compound, symmetry, experiment, functional, result
GeSbI, P3m1, -, r2SCAN+D4, calculated energy band gap 0.69 eV
rhombohedral cesium manganese chloride (CsMnCl4), R-3, -, r2SCAN+U, maximum local magnetic moment 3.77 μ_B; magnetisation μ_0M 0.26 T; magnetic energy difference ΔE = E_other − E_FM (lowest-energy other order) 19 meV per magnetic atom
tetragonal CsLa2I4Br, I4/mcm, -, HSE06+D3, calculated minimum vertical gap between the valence and conduction bands 0.79 eV; volumetric mass density 5.77 g/cm3
Ra2CrF6, I4/mmm, -, DFT-HSE06, lowering of the HSE06 energy gap when all spins are set parallel 0.04 eV; HSE06 band gap in the ferromagnetic state 1.90 eV
monoclinic bismuth oxide, C2/m, Bi2O3 (tetragonal): band gap 2.78 eV, DFT-HSE06, calculated energy band gap 2.84 eV
cubic iron cobalt gallium germanide (Fe4Co8GaGe3), Pm-3m, -, DFT-r2SCAN, calculated energy band gap 0.00 eV
monoclinic MgSiO2(OH)2, Pm, -, r2SCAN+rVV10, calculated energy band gap 5.92 eV
La2Bi2Th3O12, I4/mmm, -, r2SCAN+rVV10, volumetric mass density 8.78 g/cm3; cohesive energy of the solid 6.86 eV per atom
VNiP, Pnma, -, DFT-r2SCAN, maximum local magnetic moment 1.28 μ_B; magnetisation μ_0M 0.00 T; absolute value of the spin polarization at E_F 0.0 %; magnetic energy difference ΔE = E_other − E_FM (lowest-energy other order) -39 meV per magnetic atom
Cs3Cu2O4, Cmcm, -, r2SCAN+rVV10, atomic volume 19.7 Å³/atom
cubic barium fluoride, Fm-3m, -, DFT-r2SCAN, ε_p of occupied Ba states -8.04 eV
hexagonal potassium cobalt hydride (K2CoH7), P6_3mc, -, DFT-r2SCAN, H Bader charge -0.29 e
tetragonal thallium cadmium iodide (Tl4CdI6), P4/mnc, -, DFT-r2SCAN, high-frequency dielectric constant ε_∞ (r2SCAN) 6.11
Eu2YAgSe4, Cmmm, -, DFT-r2SCAN, atomic volume 26.7 Å³/atom
tetragonal Zn3SiSb2Te2, P-4m2, -, r2SCANh, ΔH_f -0.31 eV per atom
monoclinic tungsten rhenium chloride (WReCl7), C2/m, -, r2SCAN+U+rVV10, volumetric mass density 4.71 g/cm3; decomposition energy ΔE_d (compound minus competing phases) 9 meV per atom